[DFT-PBEsol] Sn₃TiSe₈, sheet, lattice fixed to that of ZrSn₃Se₈: mean distance to the nearest neighbour = 2.651 Å, height between the outermost atoms = 3.174 Å, mean distance from the Ti site to its 6 nearest neighbours = 2.587 Å